Compound  System  Functional  Remark  Result
(0001)-oriented wurtzite Al₀.₆₇Sc₀.₃₃N between shorted (110)-oriented molybdenum electrodes  8 cation planes thick, ordered alloy with zigzag chains of the rarer cation, bcc Mo strained to fit the film, abrupt single-domain model, with Nb in place of the metal of the electrode's first plane at its top interface, polarized away from the top interface  PBEsol with a finer k-mesh on r2SCAN+rVV10 geometries  the same calculation in HSE06 missed its lab check  n-type SBH (polarization away from the interface) 0.49 eV; n-type SBH (polarization into the interface) 1.19 eV; Schottky barrier for holes ΦBp (P away from the contact) 2.38 eV; EF − EV at the interface that the polarisation points towards 1.69 eV
gas-phase abstraction Zr(N(CH₃)₂)4 + H → Zr(CH₃NCH₂)(N(CH₃)₂)3 + H₂  -  ωB97M-V//ωB97X-D3(BJ)  this method missed its lab check on transition metals' reaction enthalpies  ΔrH(298 K) -66.2 kJ mol⁻¹; ΔGr at 1 bar and 100 °C -73.3 kJ mol⁻¹; ΔGr at 1 bar and 200 °C -76.0 kJ mol⁻¹; ΔGr at 1 bar and 300 °C -78.9 kJ mol⁻¹; ΔGr at 1 bar and 400 °C -82.0 kJ mol⁻¹
amorphous In-Ga oxide (In:Ga = 2:1)  O atom (neighbours Ga at 1.91 Å (which has 4 O), In at 2.15 Å (4 O), In at 2.23 Å (6 O), In at 2.30 Å (5 O); 2.61 Å from the defect) at an O vacancy with one H 2.6 Å away (charge -1; as H on metal; the missing O was bonded to 3 In and 1 Ga; the metals nearest to the vacant site are In at 1.7 Å, Ga at 2.2 Å, In at 2.2 Å, Ga at 2.5 Å and Ga at 3.5 Å)  DFT-r2SCAN  such values missed their lab check; a learned potential made the glass; metals trap two of the electrons, and in HSE06 such forms are almost never as stable as charge +1; the sign means little, as η is near 1  ¹⁷O quadrupole coupling C_Q (eQV_zz/h) 1.75 MHz; ηQ 0.98
monoclinic gallium oxide  pair made of gallium-site titanium and interstitial oxygen, charge 0, spin 1/2, on the Ga site with 6 O at a mean 2.00 Å, about C1 symmetry, nucleus: O with 3 Ga at 1.81 to 1.96 Å, 4.35 Å from the atom with the most spin  DD-PBE0 on HSE06 geometries  this charge is never the stable one  Fermi contact hyperfine coupling a_iso of ¹⁷O -16.4 MHz; electron–nuclear dipolar coupling constant T for ¹⁷O (A∥ = A_iso + 2T) -4.78 MHz; ¹⁷O NQCC 6.47 MHz; spin density integrated over the atom's Voronoi cell 0.026 electrons
diamond(111), with one H on each top C atom  band of the rock of CH3 bonded to N (mixed with the antisymmetric Hf-N stretch of N bonded to two C and Hf; the 4th highest in wavenumber of 4 such; 3 modes per cell) at the reacting site after the step C-H* + Hf(NMe2)4 → C-Hf(NMe2)3* + HNMe2, 0.9 nm² cell  rev-vdW-DF2  the product may have lower forms  mean harmonic wavenumber weighted by IR intensity 523 cm^-1
H-terminated Si(100)-(2×1) (one H per dimer atom)  Cl atom (bonded to Mo; Cl-Mo 2.27 Å) of intact adsorbed MoOCl4, θ = 0.85 nm⁻²  PBEsol ΔSCF on r2SCAN+rVV10 geometries  not checked against measurements; partly dissociated, with a bond stretched by over 18%; at best metastable, as a reacted form is lower; a bond of the surface opens  Cl 2p3/2 binding energy minus that of Cl bonded to Mo in gaseous MoOCl₄ -2.74 eV
amorphous InGaZnO_x (In/Ga/Zn molar ratio 3/2/1)  O atom (neighbours In at 2.07 Å (which has 5 O), In at 2.10 Å (4 O), In at 2.13 Å (5 O)), defect-free, melt-quenched sample 2, broadened by 1 eV, energy scale aligned to the experimental peak of ZnO  r2SCAN with a full core hole  such values missed their lab check; a learned potential made the glass  E_onset (O K-edge, σ = 0.25 Mb) 531.50 eV; E_centroid (O K-edge XAS, 528–548 eV) 538.20 eV; position of the 1st of 2 absorption peaks at the O K edge 532.8 eV; absorption peak position E_peak at the O K edge (peak 2 of 2) 537.5 eV
amorphous Ga-Zn mixed oxide with a molar Ga-to-Zn ratio of 1:2  O atom (bonded to 1 Ga and 3 Zn; 3.29 Å from the defect) at an O vacancy (charge +2; the missing O was bonded to 2 Ga and 2 Zn; nearest metals Zn at 2.1 Å, Ga at 2.2 Å, Ga at 2.5 Å, Zn at 2.6 Å and Zn at 3.1 Å)  HSE06 on r2SCAN geometries  such values missed their lab check; a learned potential made the glass; includes a lasting rearrangement of the glass  ¹⁷O quadrupole coupling C_Q (eQV_zz/h) 3.19 MHz